DFT results

the gas-phase ion-pair formation e⁻ + TiCl4(NMe3) → TiCl4⁻ + NMe3⁺ + e⁻ was studied in r²SCAN-D4//ωB97X-D3(BJ) (remark: not checked against measurements), where its thermochemical threshold E_th(0 K) equals 5.68 eV.
Within PBE0-D3(BJ)//ωB97X-D3(BJ), dissociative electron attachment to gas-phase NbCl5(AsH3) yielding Cl⁻ and NbCl4(AsH3) (remark: not checked against measurements) is found to have a thermochemical threshold E_th(0 K) of -0.60 eV.
the ionizing electron collision that splits a free TiH molecule to give H + Ti⁺ + 2e was studied in CCSD(T)//ωB97X-D3(BJ) (remark: not checked against measurements), where its thermochemical threshold E_th(0 K) equals 9.19 eV.
the gas-phase dissociative electron attachment e⁻ + ZrCl3(NEtMe) → ZrCl3 + NEtMe⁻ was studied in ωB97M-V//ωB97X-D3(BJ) (remark: not checked against measurements), where its thermochemical threshold E_th(0 K) equals 3.27 eV.
Within r²SCAN-D4//ωB97X-D3(BJ), the gas-phase ion-pair formation e⁻ + InMe2(hfac) → InMe2⁺ + hfac⁻ + e⁻ (hfac: hexafluoroacetylacetonato) (remark: not checked against measurements) is found to have a thermochemical threshold E_th(0 K) of 6.25 eV.
Within ωB97M-V//ωB97X-D3(BJ), the gas-phase ion-pair dissociation e⁻ + WO2Br2 → WO2Br⁺ + Br⁻ + e⁻ (remark: not checked against measurements) is found to have a thermochemical threshold E_th(0 K) of 10.04 eV.
the gas-phase dissociative ionization e⁻ + PO2F → PO2⁺ + F + 2 e⁻ was studied in PBE0-D3(BJ)//ωB97X-D3(BJ) (remark: not checked against measurements), where its thermochemical threshold E_th(0 K) equals 15.93 eV.
Within B2GP-PLYP-D3(BJ)//ωB97X-D3(BJ), the gas-phase dissociative electron attachment e⁻ + PbO → Pb + O⁻ (remark: not checked against measurements; an atom's spin-orbit lowering may be too small) is found to have a thermochemical threshold E_th(0 K) of 2.87 eV.
Within PBE0-D3(BJ)//ωB97X-D3(BJ), the gas-phase dissociative ionization e⁻ + InMe2(OH2) → InMe2⁺ + H2O + 2 e⁻ (remark: not checked against measurements) is found to have a thermochemical threshold E_th(0 K) of 6.08 eV.
the gas-phase ion-pair formation e⁻ + Rh(OMe)2 → Rh(OMe)⁺ (rearranged) + OCH3⁻ + e⁻ was studied in ωB97M-V//ωB97X-D3(BJ) (remark: not checked against measurements), where its thermochemical threshold E_th(0 K) equals 8.45 eV.
Within B2GP-PLYP-D3(BJ)//ωB97X-D3(BJ), the CH3⁺ + CH3CHNCH(CH3)2 + 2e⁻ fragmentation channel of gas-phase NiPr2 under electron impact (parent molecule: diisopropylaminyl radical) (remark: not checked against measurements) is found to have a thermochemical threshold E_th(0 K) of 10.46 eV.
Within ωB97M-V//ωB97X-D3(BJ), the dissociative attachment process e + SnF(NH2) → F + Sn(NH2)⁻ in the gas phase (remark: not checked against measurements) is found to have a thermochemical threshold E_th(0 K) of 4.72 eV.
Within PBE0-D3(BJ)//ωB97X-D3(BJ), the gas-phase dissociative electron attachment e⁻ + Rh(hfac)(C2H4) → Rh(hfac)⁻ + C2H4 (hfac: hexafluoroacetylacetonato) (remark: not checked against measurements) is found to have a thermochemical threshold E_th(0 K) of 0.13 eV.
Within ωB97M-V//ωB97X-D3(BJ), the reaction CuBr(g) + e⁻ → Cu⁺(g) + Br⁻(g) + e⁻ (remark: not checked against measurements) is found to have a thermochemical threshold E_th(0 K) of 7.73 eV.
the gas-phase dissociative ionization e⁻ + HfCl3(OiPr) → HfCl2(OiPr)⁺ + Cl + 2 e⁻ was studied in PBE0-D3(BJ)//ωB97X-D3(BJ) (remark: not checked against measurements), where its thermochemical threshold E_th(0 K) equals 12.20 eV.
Within PBE0-D3(BJ)//ωB97X-D3(BJ), the gas-phase dissociative ionization e⁻ + SnF2Br → SnFBr⁺ + F + 2 e⁻ (remark: not checked against measurements) is found to have a thermochemical threshold E_th(0 K) of 12.80 eV.